aqueous conversion of [Zr(HPO4)2(OH)(H2O)2]⁻ (pentagonal bipyramidal, singlet, ligand bound by 4 phosphoryl O, protonated at phosphoryl O ×2) to [Zr(HPO4)(H2PO4)(OH)2(H2O)]⁻ (octahedral, singlet, ligand bound by 3 phosphoryl O, protonated at phosphoryl O ×3), balanced by liquid water; ligand, in any protonation state: phosphate by LC-ωPBE-D3(BJ)/SMD//B3LYP-D4 with no outer waters (remark: not checked against measurements) => ΔG⦵ at 25 °C 1.6 kJ mol⁻¹
amorphous indium-gallium oxide (2:1 In:Ga), O atom (bonded to 3 In; 2.74 Å from the defect) at an O vacancy holding two H (charge +2; as one H on metal and a hydroxyl; the missing O was bonded to 2 In and 1 Ga; nearest metals Ga at 1.9 Å, In at 2.2 Å, In at 2.2 Å, In at 3.4 Å and In at 3.7 Å) by LAK on r²SCAN geometries (remark: such values missed their lab check; a learned potential made the glass) => nuclear quadrupole coupling constant C_Q of ¹⁷O 2.38 MHz
N$_{2}$H$_{4}$* → 2 NH$_{2}$* step on Rh(211) bearing an adlayer of 9.4 NH/nm², supercell area of 1.07 nm² by harmonic transition-state theory on RPBE//rev-vdW-DF2 (remark: the barrier may be too high, as the path starts above the reactants' lowest state; the layer rearranges into a higher form than its reference, and a lower one may exist) => log10 of the forward rate constant in s⁻¹ at 200 °C 1.4, log10 of the forward rate constant in s⁻¹ at 300 °C 3.3, log10 of the forward rate constant in s⁻¹ at 400 °C 4.7, log10 of the reverse rate constant in s⁻¹ at 300 °C, per site at unit coverages -4.4
orthorhombic tritantalum pentanitride, Pt$_{\mathrm{i}}$ by r²SCAN with HSE06 band edges (remark: a lower state may be missing; such peaks were too low in GaN) => PL peak position for radiative hole capture by the 0 charge state 0.61 eV
the reaction Al(CH3)2ClI* + ZrI3* → Zr(CH3)I3* + Al(CH3)ClI* on Al-terminated D023-ZrAl3(110) by harmonic transition-state theory on rev-vdW-DF2 (remark: this method missed its lab check on barriers; the barrier may be too low, as DFT didn't follow the whole path) => log10 of the forward rate coefficient in s⁻¹ per surface site at 200 °C, for unit coverages of the reactants 2.0, log10 of the forward rate coefficient in s⁻¹ per surface site at 300 °C, for unit coverages of the reactants 3.8, log10 of the forward rate coefficient in s⁻¹ per surface site at 400 °C, for unit coverages of the reactants 5.0, log10 of the reverse rate constant in s⁻¹ at 300 °C, per site at unit coverages -1.6
substitutional Si at the Σ5(210)[001] symmetric tilt grain boundary in fcc Cu, 1 Si atom per 0.14 nm² of GB, loaded normal to the GB at 0 K, lateral dimensions fixed, 30-site bicrystal, minimum width 3.6 Å, GB spacing 12 Å, strain relative to the clean bicrystal length, tension positive by GGA-PBEsol (remark: not fully relaxed) => normal stress at 17.25% strain 13.2 GPa, normal stress at 18% strain 13.1 GPa, normal stress at 21% strain 12.0 GPa, normal stress at 24% strain 11.5 GPa
amorphous phase of In-Ga-Zn-O with 1:3:6 cation stoichiometry, O atom (neighbours Ga at 1.83 Å (which has 4 O), Ga at 1.84 Å (4 O), Zn at 1.99 Å (4 O)), pristine, quenched model 7, 1 eV broadening, energies calibrated against the measured ZnO peak by r²SCAN with a full core hole (remark: not checked against measurements; a learned potential made the glass) => O K-edge XANES peak height (absolute cross section, peak 1 of 2) 1.30 Mb, maximum cross-section σ$_{max}$ of O K-edge absorption peak 2 of 2 0.93 Mb
[TeO(C$_{2}$HO$_{4}$)$_{2}$(OH)$_{3}$]⁻(aq), octahedral, singlet, ligand bound by 2 carboxyl O, protonated at carboxyl O ×2; ligand, in any protonation state: oxalate by ωB97M-V/SMD//B3LYP-D4 with no outer waters => partial charge on Te from IAO population analysis 2.75 e, mean intrinsic atomic orbital charge per oxalate ligand -0.62 e, average OH ligand charge (IAO) -0.48 e, partial charge of the oxo oxygen in the intrinsic atomic orbital basis -1.07 e, IAO partial charge of the most positively charged hydrogen atom 0.440 e
hydroxylated monoclinic ZrO2(-111), with 4.5 bridging OH per nm², N atom (bonded to 2 C and Si) of intact adsorbed SiH3(NiPr2), coverage 0.75 per nm² by HSE06 ΔSCF on r²SCAN+rVV10 geometries (remark: not checked against measurements; a bond of the surface opens) => shift in N 1s binding energy from that of N bonded to 2 C and Si in SiH$_{3}$(NiPr$_{2}$) vapor -1.67 eV
4H-carborundum (space group P6$_{3}$mc), Cl$_{\mathrm{C}}$-Ti$_{\mathrm{Si}}$ complex, 4H polytype, charge -1, spin 1, on the quasi-cubic site of C and the quasi-cubic site of Si, about Cs symmetry, nucleus: Ti with 4 C at 2.05 to 2.47 Å and 1 Cl at 2.37 Å, part of the defect and with the most spin by PBEsol on HSE06 geometries (remark: transition-metal guests' couplings missed their lab check; the orbital term is left out, and may be large) => dipolar hyperfine constant T for ⁴⁷Ti (A∥ = a$_{iso}$ + 2T) -3.72 MHz
V_O+2H complex in a-InGaZnO (In:Ga:Zn = 3:2:1), mean across sites by HSE06 + transition-state theory with r²SCAN prefactors (remark: a learned potential made the glass; not checked against measurements; in r2SCAN it would probably ionise first at some sites) => log10(Γ/s⁻¹) of the minimum-barrier 2 H(metal) → H(metal) + hydroxyl transition, q = 0, T = 100 °C -2.4, log10(Γ/s⁻¹) of the minimum-barrier 2 H(metal) → H(metal) + hydroxyl transition, q = 0, T = 250 °C 2.0, log10(Γ/s⁻¹) of the minimum-barrier 2 H(metal) → H(metal) + hydroxyl transition, q = 0, T = 400 °C 4.4
Si(111) fully capped with H on top Si sites, 5.2 nm⁻² of which have been exchanged for Cl, one impact of a neutral 25 eV Ar atom, along the normal, straight-in line passing 1.16 Å from Cl (z = +2.0 Å) and 1.16 Å from Si (z = −0.1 Å), z from the top, slab at 0 K, when the projectile feels its largest force by PBEsol on r²SCAN geometries (remark: not checked against measurements; one trajectory, not a mean) => potential energy referenced to the undisturbed surface and a distant projectile 7.45 eV
the reaction SiH2N(CH3)2* → SiHN(CH3)2* + H* on Si-terminated HfSi(210) (axes b < c < a) by optB88-vdW//rev-vdW-DF2 (remark: the same calculation in rev-vdW-DF2 missed its lab check) => activation energy from the adsorbed reactant 0.32 eV
ScAl (space group Pm$\bar{3}$m), Fe$_{\mathrm{Sc}}$ by r²SCAN (remark: not checked against measurements; may not be converged with the cell's size) => dissolution energy of Fe with elemental bulk Fe and Sc as reference states 1.45 eV
protolysis transition state (TaI5 + (CH3)2NNH2 → Ta(CH3N(CH3)NH)I4 + HI, gas phase), elementary reaction 2 of 2 in the spin-singlet route by ωB97X-D3(BJ) => Ta-I bond length (bond that breaks during the reaction) 4.87 Å, Mayer bond order for the tantalum–iodine bond that undergoes cleavage in the reaction 0.03, H-N bond length (bond that breaks during the reaction) 1.46 Å, Mayer bond order for the hydrogen–nitrogen bond that undergoes cleavage in the reaction 0.20, d(Ta–N) for the bond formed by the reaction 2.09 Å, Mayer bond index of the Ta-N bond that the reaction creates 1.31
O vacancy near an interface of the HfO$_{2}$/SiO$_{2}$/Si(001) stack, depth 0.9 Å into a-HfO$_{2}$ from the second SiO$_{2}$–HfO$_{2}$ interface (interface 3), mixed 2 Hf + 1 Si coordination by TASK (remark: one site in one model; includes a wider rearrangement of the stack; its rebonding leaves an atom further out short of a bond; not converged with the cell's size; a lower structure may be missing; the same calculation in HSE06 missed its lab check) => U_eff (q = +1) -2.18 eV
reaction PtF6(g) + 3/2 (CH3)2NNH2(g) → Pt(s) + CH3NCH2(g) + HCN(g) + 1/2 N2(g) + 6 HF(g) by r²SCAN+rVV10//rev-vdW-DF2 (remark: this method missed its lab check, putting depositions too far uphill) => E$_{elec}$(products) − E$_{elec}$(reactants) -6.34 eV, reaction free energy ΔG(T = 200 °C, p$_{i}$ = 1 bar for each gas) -10.90 eV, reaction free energy ΔG(T = 300 °C, p$_{i}$ = 1 bar for each gas) -11.76 eV, reaction free energy ΔG(T = 400 °C, p$_{i}$ = 1 bar for each gas) -12.63 eV
pristine Ru(0001) slab, band of the O-C stretch of CH bonded to two C and O (mixed with the C-C stretch of CH3 bonded to C; rock of CH3 bonded to C; one mode per cell) at the reacting site after the step AlMe2(OiPr) → AlMe(OiPr)* + Me*, 1.0 nm² surface cell by rev-vdW-DF2 (remark: the product may have lower forms) => mean bond distance of the stretching bonds 1.448 Å
aluminium nitride, W$_{\mathrm{Al}}$, charge +2, spin 1/2, about Cs symmetry, nucleus: Al with 4 N at 1.86 to 1.94 Å, 3.08 Å from the atom with the most spin by PBEsol on HSE06 geometries (remark: the isotropic part lacks core polarization) => ²⁷Al isotropic hyperfine coupling constant 46.2 MHz, ²⁷Al dipolar hyperfine coupling b (A$_{∥}$ = a$_{iso}$ + 2b) 2.30 MHz
the aqueous cleavage of the Si-H bond of SiH3-H by water (helped by NH3), 3 further explicit waters, etchant at 1 mol/L, associative path by r²SCAN-D4/SMD//B3LYP-D4 (remark: this method missed its lab check; the change with temperature is unreliable; rough, as its top isn't a saddle) => base-10 logarithm of the per-bond Eyring rate in s⁻¹ at 80 °C and an etchant concentration of 1 mol L⁻¹ -0.7
pristine GaAs(110), O atom (bonded to C) of intact adsorbed CO, surface coverage 0.74 nm⁻² by r²SCAN ΔSCF on r²SCAN+rVV10 geometries (remark: not checked against measurements) => O 1s BE shift, initial-state part (reference: O bonded to C in gas-phase CO) 1.10 eV
ferroelectric t-BaTiO$_{3}$(001) (P4mm) between (001)-oriented platinum plates with no voltage across them, 17 cation planes thick, ending in TiO2, fcc Pt strained to fit the film, abrupt single-domain model, with Sn in place of all the outermost cations at its top interface, polarized toward the top interface, reached by spontaneous reversal from the opposite polarity by RPBE on r²SCAN+rVV10 geometries (remark: the same calculation in HSE06 missed its lab check) => electron barrier Φ$_{e}$ at the interface with negative bound polarization charge 0.38 eV, n-type SBH (polarization into the interface) 1.35 eV, Schottky barrier for holes Φ$_{Bp}$ (P away from the contact) 1.55 eV, Schottky barrier for holes Φ$_{Bp}$ (P toward the contact) 0.58 eV
amorphous indium-zinc oxide (1:3 In:Zn), Zn atom (bonded to 4 O; 2.41 Å from the defect) at interstitial H (charge +1; as a hydroxyl; nearest metals Zn at 2.3 Å, Zn at 2.4 Å, In at 2.7 Å, Zn at 2.9 Å and Zn at 3.2 Å) by HSE06 on r²SCAN geometries (remark: such values missed their lab check; a learned potential made the glass; includes a lasting rearrangement of the glass) => nuclear quadrupole coupling constant C_Q of ⁶⁷Zn 26.6 MHz
Al atom inserted into amorphous As$_{2}$Se$_{3}$, defect charge +1, ensemble average over cells by HSE06 on r²SCAN geometries (remark: the same calculation in r2SCAN missed its lab check; a learned potential made the glass; the guest binds to a flaw of the glass in some cells) => E$_{m}$ for migration 10 Å away from the lowest-energy site 1.89 eV